Calculated properties

| Formula | Symmetry | Case | Theory | Degree of spin polarisation around E$_{F}$ [%] | Maximum local spin moment [μ_B] |
|---|---|---|---|---|---|
| HoAu2 | I4/mmm | (100) surface, 3.7 Å film | DFT (r2SCAN) | -63.62 | 3.617 |